Q: What does r2SCAN+rVV10 give for Bi2O2(SO4) (C2/c, monoclinic)?
A: The calculated Eg^dir is 3.56 eV.